DFT results

Q: What does MACE-MPA-0 (machine-learned potential) give for orthorhombic Tl2GeClBr3 (Immm)?
A: The volume per atom is 34.8 Å³ per atom.

Q: What does DFT (LDA) give for Be3HgTe4 (P-43m)?
A: The volume per atom is 24.2 Å³ per atom.